Task: estimate the r²SCAN result for SrVO2(PO4) (P21/c).
Answer: ion-clamped dielectric constant 3.46, wavenumber of the lowest optical phonon at the Γ point 61 cm⁻¹ and wavenumber of the highest vibrational mode at the Brillouin zone center with TO–LO splitting 1168 cm⁻¹

Q: What does HSEsol give for K$_2$CuNbS$_4$ (Fddd)?
A: The ion-clamped dielectric constant is 4.15, the wavenumber of the lowest optical phonon at the Γ point is 28 cm⁻¹ and the wavenumber of the highest vibrational mode at the Brillouin zone center with TO–LO splitting is 475 cm⁻¹.

Task: estimate the r²SCAN result for Ag2O3 (Fdd2).
Answer: ion-clamped dielectric constant 11.36, wavenumber of the lowest optical phonon at the Γ point 108 cm⁻¹ and wavenumber of the highest vibrational mode at the Brillouin zone center with TO–LO splitting 614 cm⁻¹

Task: estimate the r²SCANh result for CsK(ClO$_4$)$_2$ (R$\bar{3}$m).
Answer: ion-clamped dielectric constant 2.15, wavenumber of the lowest optical phonon at the Γ point 32 cm⁻¹ and wavenumber of the highest vibrational mode at the Brillouin zone center with TO–LO splitting 1206 cm⁻¹

Task: estimate the r²SCAN result for Ba3Lu2MoO9 (P-3m1).
Answer: ion-clamped dielectric constant 4.73, wavenumber of the lowest optical phonon at the Γ point -41 cm⁻¹ and wavenumber of the highest vibrational mode at the Brillouin zone center with TO–LO splitting 788 cm⁻¹

Q: What does r²SCAN give for Zn2VN3 (Cmc21)?
A: The ion-clamped dielectric constant is 8.07, the wavenumber of the lowest optical phonon at the Γ point is 113 cm⁻¹, the wavenumber of the highest vibrational mode at the Brillouin zone center with TO–LO splitting is 872 cm⁻¹, the mean infrared-active phonon frequency is 344 cm⁻¹ and the ionic part of the dielectric constant (ε$_s$ − ε$_∞$) is 8.16.

Task: estimate the r²SCAN result for Sr4Ta2O9 (P-3c1).
Answer: ion-clamped dielectric constant 3.56, wavenumber of the lowest optical phonon at the Γ point 52 cm⁻¹ and wavenumber of the highest vibrational mode at the Brillouin zone center with TO–LO splitting 755 cm⁻¹

Task: estimate the r²SCANh result for Ca(N3)2 (Fddd).
Answer: ion-clamped dielectric constant 2.93, wavenumber of the lowest optical phonon at the Γ point 64 cm⁻¹ and wavenumber of the highest vibrational mode at the Brillouin zone center with TO–LO splitting 2292 cm⁻¹

Q: What does r²SCAN give for CsCd$_2$Br$_5$ (P2$_1$/m)?
A: The ion-clamped dielectric constant is 3.62.

Task: estimate the HSE06, on the structure from r²SCAN result for ZnMnSi$_2$O$_6$ (C2/c).
Answer: ion-clamped dielectric constant 3.04

Task: estimate the r²SCANh result for Mg2ZrO4 (P4122).
Answer: ion-clamped dielectric constant 3.32, wavenumber of the lowest optical phonon at the Γ point 110 cm⁻¹ and wavenumber of the highest vibrational mode at the Brillouin zone center with TO–LO splitting 746 cm⁻¹

Q: What does B3LYP give for CaBeSn$_2$P$_4$ (I$\bar{4}$)?
A: The ion-clamped dielectric constant is 8.94, the wavenumber of the lowest optical phonon at the Γ point is 91 cm⁻¹ and the wavenumber of the highest vibrational mode at the Brillouin zone center with TO–LO splitting is 463 cm⁻¹.

Q: What does r²SCANh give for BiGa$_2$S$_4$ (P4/nnc)?
A: The ion-clamped dielectric constant is 6.13, the wavenumber of the lowest optical phonon at the Γ point is 35 cm⁻¹ and the wavenumber of the highest vibrational mode at the Brillouin zone center with TO–LO splitting is 406 cm⁻¹.

Task: estimate the HSEsol result for In$_4$SnSe$_8$ (R3m).
Answer: ion-clamped dielectric constant 8.23, wavenumber of the lowest optical phonon at the Γ point 32 cm⁻¹ and wavenumber of the highest vibrational mode at the Brillouin zone center with TO–LO splitting 238 cm⁻¹

Q: What does HSE06, on the structure from r²SCAN+U give for SrCaMnTiO$_6$ (Pma2)?
A: The ion-clamped dielectric constant is 5.98.

Q: What does r²SCAN give for MgGa$_2$SnN$_4$ (Pmn2$_1$)?
A: The ion-clamped dielectric constant is 5.59, the wavenumber of the lowest optical phonon at the Γ point is 123 cm⁻¹, the wavenumber of the highest vibrational mode at the Brillouin zone center with TO–LO splitting is 731 cm⁻¹ and the mean infrared-active phonon frequency is 521 cm⁻¹.

Task: estimate the HSE06, on the structure from r²SCAN+U result for beta-Ni$_2$P$_2$O$_7$.
Answer: ion-clamped dielectric constant 3.10

Task: estimate the r²SCAN result for Ag2BiO3 (Pnn2).
Answer: ion-clamped dielectric constant 8.47, wavenumber of the lowest optical phonon at the Γ point 21 cm⁻¹ and wavenumber of the highest vibrational mode at the Brillouin zone center with TO–LO splitting 513 cm⁻¹

Task: estimate the HSE06 result for low-temperature La$_2$WO$_6$.
Answer: ion-clamped dielectric constant 4.37, wavenumber of the lowest optical phonon at the Γ point 43 cm⁻¹ and wavenumber of the highest vibrational mode at the Brillouin zone center with TO–LO splitting 911 cm⁻¹

Task: estimate the r²SCANh result for NaAgGa2O4 (I-4).
Answer: ion-clamped dielectric constant 3.42, wavenumber of the lowest optical phonon at the Γ point 73 cm⁻¹ and wavenumber of the highest vibrational mode at the Brillouin zone center with TO–LO splitting 759 cm⁻¹

Task: estimate the r²SCAN result for InGa$_7$As$_8$ (F$\bar{4}$3m).
Answer: ion-clamped dielectric constant 11.99, wavenumber of the lowest optical phonon at the Γ point 55 cm⁻¹, wavenumber of the highest vibrational mode at the Brillouin zone center with TO–LO splitting 280 cm⁻¹ and Pekar factor 1/ε$_∞$ − 1/ε_0 0.0126

Q: What does HSE06, on the structure from r²SCAN+U give for FeVMoO$_7$ (P$\bar{1}$)?
A: The ion-clamped dielectric constant is 4.00.

Task: estimate the HSE06 result for K2MoO4 (C2/m).
Answer: ion-clamped dielectric constant 2.48, wavenumber of the lowest optical phonon at the Γ point 34 cm⁻¹ and wavenumber of the highest vibrational mode at the Brillouin zone center with TO–LO splitting 937 cm⁻¹

Task: estimate the HSE06, on the structure from r²SCAN+U result for Fe$_5$(PO$_4$)$_4$ (P$\bar{1}$).
Answer: ion-clamped dielectric constant 3.33

Task: estimate the r²SCANh result for TbCuTe$_2$ (P3m1).
Answer: ion-clamped dielectric constant 9.70, wavenumber of the lowest optical phonon at the Γ point 67 cm⁻¹ and wavenumber of the highest vibrational mode at the Brillouin zone center with TO–LO splitting 178 cm⁻¹

Q: What does r²SCANh give for Bi$_2$S$_6$O$_{21}$ (P$\bar{1}$)?
A: The ion-clamped dielectric constant is 2.86, the wavenumber of the lowest optical phonon at the Γ point is 36 cm⁻¹ and the wavenumber of the highest vibrational mode at the Brillouin zone center with TO–LO splitting is 1431 cm⁻¹.

Task: estimate the HSE06 result for Cu$_2$MoO$_5$ (C2/m).
Answer: ion-clamped dielectric constant 3.87, wavenumber of the lowest optical phonon at the Γ point 64 cm⁻¹ and wavenumber of the highest vibrational mode at the Brillouin zone center with TO–LO splitting 1027 cm⁻¹

Q: What does HSE06 give for Mo$_3$As$_2$O$_{12}$ (P2$_1$/c)?
A: The ion-clamped dielectric constant is 3.40, the wavenumber of the lowest optical phonon at the Γ point is 29 cm⁻¹ and the wavenumber of the highest vibrational mode at the Brillouin zone center with TO–LO splitting is 1059 cm⁻¹.

Task: estimate the HSE06 result for KGeIO$_6$ (P312).
Answer: ion-clamped dielectric constant 2.76, wavenumber of the lowest optical phonon at the Γ point 102 cm⁻¹ and wavenumber of the highest vibrational mode at the Brillouin zone center with TO–LO splitting 774 cm⁻¹

Task: estimate the HSE06, on the structure from r²SCAN result for MnGa$_4$O$_8$ (C2/m).
Answer: ion-clamped dielectric constant 4.17

Q: What does r²SCANh give for Cu$_2$CdSiSeS$_3$ (Cm)?
A: The ion-clamped dielectric constant is 6.49, the wavenumber of the lowest optical phonon at the Γ point is 58 cm⁻¹ and the wavenumber of the highest vibrational mode at the Brillouin zone center with TO–LO splitting is 533 cm⁻¹.

Task: estimate the r²SCANh result for Sr4Nb2O9 (P63/m).
Answer: ion-clamped dielectric constant 3.42, wavenumber of the lowest optical phonon at the Γ point 50 cm⁻¹ and wavenumber of the highest vibrational mode at the Brillouin zone center with TO–LO splitting 819 cm⁻¹